Calculated properties

single Cl adatom on clean InAs(110)
functional: transition-state theory on HSE06//r2SCAN+rVV10 with r2SCAN+rVV10's prefactor
remark: the same calculation in r2SCAN+rVV10 missed its lab check on barriers; the program warned about an electronic state
Γ<sub>hop</sub> per path in the second easiest direction at 25 °C: 4.3 s⁻¹
Γ<sub>hop</sub> per path in the second easiest direction at 100 °C: 1100 s⁻¹
Γ<sub>hop</sub> per path in the second easiest direction at 250 °C: 560000 s⁻¹
Γ<sub>hop</sub> per path in the second easiest direction at 400 °C: 1.8e+07 s⁻¹

single indium atom on the (110) face of rhodium
functional: transition-state theory on RPBE with PBEsol's prefactor
remark: the same calculation in r2SCAN+rVV10 missed its lab check on barriers
Γ<sub>hop</sub> per path in the second easiest direction at 25 °C: 0.10 s⁻¹
Γ<sub>hop</sub> per path in the second easiest direction at 100 °C: 51 s⁻¹
Γ<sub>hop</sub> per path in the second easiest direction at 250 °C: 63000 s⁻¹
Γ<sub>hop</sub> per path in the second easiest direction at 400 °C: 3.2e+06 s⁻¹

single fluorine atom on the (211) face of tungsten
functional: transition-state theory on r2SCAN+rVV10 with PBEsol's prefactor
remark: this method missed its lab check on barriers; the program warned about an electronic state; the slab's magnetism may be an artefact
Γ<sub>hop</sub> per path in the second easiest direction at 25 °C: 2.4e-14 s⁻¹
Γ<sub>hop</sub> per path in the second easiest direction at 100 °C: 5.2e-09 s⁻¹
Γ<sub>hop</sub> per path in the second easiest direction at 250 °C: 0.0063 s⁻¹
Γ<sub>hop</sub> per path in the second easiest direction at 400 °C: 15 s⁻¹

a single Ir adatom on Ag(110)
functional: transition-state theory on r2SCAN+rVV10
remark: this method missed its lab check on barriers; the adatom is metastable, as it's lower once it enters or rearranges the surface; functionals disagree on its spin
Γ<sub>hop</sub> per path in the second easiest direction at 25 °C: 4e-20 s⁻¹
Γ<sub>hop</sub> per path in the second easiest direction at 100 °C: 1e-13 s⁻¹
Γ<sub>hop</sub> per path in the second easiest direction at 250 °C: 2.2e-06 s⁻¹
Γ<sub>hop</sub> per path in the second easiest direction at 400 °C: 0.024 s⁻¹

single adsorbed aluminum atom on (110)-oriented copper strained 3% in biaxial tension
functional: transition-state theory on r2SCAN+rVV10
remark: not checked against measurements; the adatom is metastable, as it's lower once it enters or rearranges the surface
Γ<sub>hop</sub> per path in the second easiest direction at 25 °C: 4.9e-07 s⁻¹
Γ<sub>hop</sub> per path in the second easiest direction at 100 °C: 0.0033 s⁻¹
Γ<sub>hop</sub> per path in the second easiest direction at 250 °C: 75 s⁻¹
Γ<sub>hop</sub> per path in the second easiest direction at 400 °C: 20000 s⁻¹

single Na adatom on clean AlN(10-10)
functional: transition-state theory on rev-vdW-DF2 with r2SCAN+rVV10's prefactor
remark: the same calculation in r2SCAN+rVV10 missed its lab check on barriers
Γ<sub>hop</sub> per path in the second easiest direction at 25 °C: 81 s⁻¹
Γ<sub>hop</sub> per path in the second easiest direction at 100 °C: 15000 s⁻¹
Γ<sub>hop</sub> per path in the second easiest direction at 250 °C: 6e+06 s⁻¹
Γ<sub>hop</sub> per path in the second easiest direction at 400 °C: 1.7e+08 s⁻¹

a single Ti adatom on V(110)
functional: transition-state theory on PBEsol
remark: the same calculation in r2SCAN+rVV10 missed its lab check on barriers; only a scale, as the barrier is under 3 kT
Γ<sub>hop</sub> per path in the second easiest direction at 400 °C: 3e+11 s⁻¹

single H adatom on clean InP(110)
functional: transition-state theory on rev-vdW-DF2 with r2SCAN+rVV10's prefactor
remark: the same calculation in r2SCAN+rVV10 missed its lab check on barriers
Γ<sub>hop</sub> per path in the second easiest direction at 25 °C: 9e-08 s⁻¹
Γ<sub>hop</sub> per path in the second easiest direction at 100 °C: 0.0011 s⁻¹
Γ<sub>hop</sub> per path in the second easiest direction at 250 °C: 52 s⁻¹
Γ<sub>hop</sub> per path in the second easiest direction at 400 °C: 22000 s⁻¹